## amorphous InGaZnO4 (cooled at 270 K/ps), O atom (bonded to 1 In and 2 Ga; 2.35 Å from the defect) at an O vacancy (charge 0; the missing O was bonded to 1 In, 2 Ga and 1 Zn; nearest metals Ga at 1.5 Å, Zn at 1.7 Å, Ga at 2.4 Å, In at 2.5 Å and In at 3.5 Å)
DFT (r2SCAN) results
remark: not checked against measurements; a learned potential made the glass; with the core hole its sign may differ
initial-state O 1s core-level binding energy shift relative to the O average in the defect-free film: 0.05 eV
initial-state O 1s core-level binding energy shift relative to the same atom in the defect-free structure: 0.02 eV